Simulation summary

clean Mo(110) surface, surface Mo atom (bonded to 10 Mo, and to 2 C of the adsorbate; level with the adsorbate-free surface's top heavy atom; one of 2 alike) beside the adsorbed product of the step W(CO)5* → W(CO)4* + CO* (earlier: W(CO)6 dissociates at its bond to CO), θ = 0.89 nm⁻² by r2SCAN+rVV10 (remark: the product may have lower forms) -> shortest Mo–Mo bond length 2.63 angstrom, largest bond length d(Mo–Mo) 3.27 angstrom, shortest Mo–C_ads bond distance 2.13 angstrom, maximum bond length r_max(Mo–C_ads) 2.20 angstrom